{"formula": "GaP", "sg": "F-43m", "case": "In_Ga at the Ga core of the 90° Shockley partial dislocation, Burgers vector 1/6⟨112⟩, line along ⟨110⟩, glide plane (111), core structure: glide set, with the double-period reconstruction, one defect per 15.4 Å of line", "xc": "HSE06 on r2SCAN geometries", "remark": "the same calculation in r2SCAN missed its lab check in Si", "binding energy to the dislocation (positive if they attract, charge 0) [eV]": 0.30}